First-principles data

Compound  Symmetry  Case  Theory  Remark  Result
amorphous In-Ga-Zn oxide (In:Ga:Zn = 2:3:1)  -  O atom (neighbours Zn at 1.96 Å (which has 4 O), Ga at 2.03 Å (5 O), In at 2.11 Å (6 O), In at 2.33 Å (6 O)), defect-free, quenched sample 6  HSE06 ΔSCF on r2SCAN geometries  not checked against measurements; a learned potential made the glass  O 1s core-level shift (CLS) from the mean O binding energy in the pristine film 0.10 eV
the aqueous oxidation of the Si-Ge bond of Si(OH)2-Ge on an edge of a ten-atom cage cut from silicon and capped with H, as on a (100) face, with Si elsewhere (a cluster model of SiGe) by HO2⁻  -  3 further explicit waters, etchant at 1 mol/L, multistep oxidation  ωB97M-V/SMD//B3LYP-D4  this method missed its lab check  Gibbs free energy of association of the separated reactants into the reactant complex at 25 °C -21.8 kJ/mol; activation free energy from the separated reactants to the first transition state (Si–O bond formation) at 25 °C 18.6 kJ/mol; ΔGIM relative to the sum of the isolated reactants (adduct intermediate, T = 25 °C) -15.6 kJ/mol; TS2 free energy at 25 °C referenced to infinitely separated reactants (Ge-O bond making, Si-Ge and O-O bond breaking, H transfer) 3.4 kJ/mol; Gibbs free energy of the product complex relative to the separated reactants at 25 °C -458.8 kJ/mol
the reaction Si2H6* → 2 SiH3* on Ni-terminated δ-Ni2Si(100) (axes b < a < c) precovered with 2.9 CH2CHCH2 per nm²  -  1.05 nm² cell  r2SCAN+rVV10//rev-vdW-DF2  the same calculation in rev-vdW-DF2 missed its lab check on clean surfaces' barriers; the layer rearranges into a higher form than its reference, and a lower one may exist; the clean surface was searched harder than the layer; only an estimate, as no saddle converged  transition-state destabilisation relative to the clean surface, both energies referenced to the gas (positive = less stable) 1.03 eV
reaction N2H4* → 2 NH2* on Ru(0001) precovered with 2.9 tmm per nm²  -  1.02 nm² cell, tmm: trimethylenemethane  optB88-vdW//rev-vdW-DF2  not checked against measurements  ΔEr (each adsorbed species calculated separately) -1.77 eV
alpha-As₂Te₃  C2/m  substitutional Ca on the As site (Ca(As)), Wyckoff position 4i, 3-fold coordinated by Te, average bond length 2.67 Å  DD-RSH-CAM + a hydrogenic model with r2SCAN's band mass  spin-orbit coupling matters here, and is left out; this method missed its lab check  (−1/0) level relative to the valence band maximum 0.00 eV; (−1/0) level's depth below the conduction band minimum 0.60 eV
bare AlN(10-10)  -  ordered monolayer of the phosphonic acid C6H7O3P (R-PO(OH)2 → RPO3H* + H*, R = phenyl, H* on a surface anion), 3.24 molecules per nm², 1 per cell  rev-vdW-DF2  this kind of calculation missed its lab check; such changes were mostly too negative; protons moved, so the layer isn't quite the equation's product  surface-dipole contribution to the work function change on coating (vacuum-level step, no band bending) 0.67 eV
GaN(10-10), with one NH2 on each top Ga and one H on each top N  -  band of the Ga-N stretch of NH bonded to Ga and Hf (mixed with the Ga-N stretch of NH2 bonded to Ga and Hf; one mode per cell) at the reacting site after the step N-H* + HfCl4 → N-HfCl3* + HCl, 1.0 nm² cell  rev-vdW-DF2  the product may have lower forms  mean bond length ⟨r⟩ of the stretching bonds 1.901 Å
perovskite-structured NaTaO₃  -  (110) film at +2% biaxial strain, space group Pna21, pseudocubic axes a ≤ b, single domain at 0 K and fixed strain  r2SCAN+rVV10 with PBEsol's Born charges and ε∞  this method missed its lab check; functionals disagree on how polar it is; the cell is polar, so this may be a frozen ferroelectric's response; its force constants are noisier than usual; the soft mode is very sensitive to the pseudopotentials  avg. static dielectric constant κ 156; total (electronic + ionic) out-of-plane dielectric constant 96.2; static dielectric constant along a 112; static εr along b 112; static k value in the c direction 242